* tetragonal CoFe₄MnRh₂ (space group P4mm, tetragonal), compare: elements: RPBE Eg (RPBE) 0.00 eV